Computed values

Calculations on La6RuSn2 (space group P-62m) with DFT-r2SCAN yield an electrons per atom (filled shells, La 5d) of 2.2, a band centre from the Fermi level (filled shells, La 5d) of -1.60 eV, an electrons per atom (filled shells, La 4f) of 0.2, a band centre from the Fermi level (filled shells, La 4f) of -1.33 eV, an electrons per atom (filled shells, Ru 4d) of 7.3 and a band centre from the Fermi level (filled shells, Ru 4d) of -2.04 eV.
Calculations on CoNiO6Y2 (space group R-3, no. 148) with r2SCAN+U yield an electrons per atom (filled shells, Y 4d) of 1.2, a band centre from the valence band top (filled shells, Y 4d) of -3.49 eV, an electrons per atom (filled shells, Ni 3d) of 8.1, a band centre from the valence band top (filled shells, Ni 3d) of -3.13 eV, an electrons per atom (filled shells, Co 3d) of 6.9 and a band centre from the valence band top (filled shells, Co 3d) of -4.02 eV.
With DFT-r2SCAN, we obtain for Ca2Ir3PtSn4 (space group P-4m2, no. 115) an electrons per atom (filled shells, Ir 5d) of 8.3, a band centre from the Fermi level (filled shells, Ir 5d) of -2.61 eV, an electrons per atom (filled shells, Pt 5d) of 9.1, a band centre from the Fermi level (filled shells, Pt 5d) of -3.71 eV, an electrons per atom (filled shells, Sn 5s) of 1.4 and a band centre from the Fermi level (filled shells, Sn 5s) of -8.12 eV.
Calculations on C2GeHf3 (space group P63/mmc, no. 194) with DFT-r2SCAN yield an electrons per atom (filled shells, Hf 5d) of 2.9, an electrons per atom (filled shells, Ge 4s) of 1.4, a band centre from the Fermi level (filled shells, Ge 4s) of -8.90 eV, an electrons per atom (filled shells, Ge 4p) of 2.8, a band centre from the Fermi level (filled shells, Ge 4p) of -3.07 eV and an electrons per atom (filled shells, C 2p) of 3.3.
With DFT-r2SCAN, we obtain for Ga6RhY2 (space group P-3m1, no. 164) an electrons per atom (filled shells, Ga 4p) of 2.1 and a band centre from the Fermi level (filled shells, Ga 4p) of -3.48 eV.
Calculations on CaSbSn2 (space group P4/mmm, no. 123) with r2SCAN+rVV10 yield an electrons per atom (filled shells, Sb 5p) of 3.7 and a band centre from the Fermi level (filled shells, Sb 5p) of -2.82 eV.
With r2SCAN+U, we obtain for perovskite gadolinium manganite an electrons per atom (filled shells, Gd 5d) of 1.2, a band centre from the valence band top (filled shells, Gd 5d) of -4.24 eV, an electrons per atom (filled shells, Gd 4f) of 7.1, a band centre from the valence band top (filled shells, Gd 4f) of -3.85 eV, an electrons per atom (filled shells, Mn 3d) of 4.9 and a band centre from the valence band top (filled shells, Mn 3d) of -4.19 eV.
With DFT-r2SCAN, we obtain for CuInSn (space group C2/m, no. 12) an electrons per atom (filled shells, Sn 5s) of 1.6, a band centre from the Fermi level (filled shells, Sn 5s) of -6.87 eV, an electrons per atom (filled shells, Sn 5p) of 2.6 and a band centre from the Fermi level (filled shells, Sn 5p) of -3.26 eV.